β-gallium oxide; hybrid DFT (HSE06); computed minimum vertical gap between the valence and conduction bands: 4.20 eV; computed electronic band gap E_g with SOC included: 4.18 eV [experiment: smallest direct gap 4.76 eV (β, monoclinic), band gap 4.8 eV]
cubic ordered Ba0.0625Ca0.9375S (Im-3m, #229); DFT (r2SCAN); crystal density: 2.73 g/cm^3; energy relative to competing phases: 22 meV/atom; energy of cohesion: 4.95 eV atom⁻¹
trigonal Ba1 Ga1 Ge1 H1(0001) slab (P3m1, #156); r2SCAN+rVV10 (remark: may be polar); surface formation energy: 0.9 J m⁻²
orthorhombic B6 Os8 Y3(011) slab (Fmmm, #69); r2SCAN+rVV10; surface formation energy: 2.7 J m⁻²
tetragonal Mg2 Sn2 Th1(112) slab (P4/mmm, #123); DFT (r2SCAN); surface formation energy: 0.8 J m⁻²
TaCu26 (Fm-3m); DFT (r2SCAN); crystal density: 9.60 g/cm^3; energy relative to competing phases: 57 meV/atom; energy of cohesion: 3.99 eV atom⁻¹; density of states at the Fermi energy: 0.50 per eV per atom
cubic Au2 In1 Sc1 (Fm-3m, #225); DFT (r2SCAN); formation energy from the elements: -0.7 eV atom⁻¹
ThCr2Si2-type SrCo2Si2; DFT (PBEsol); volume per atom: 16 Å3/atom
Si31Bi (I-43m); hybrid DFT (HSE06); net magnetic moment μ: 0.0 μ_B/atom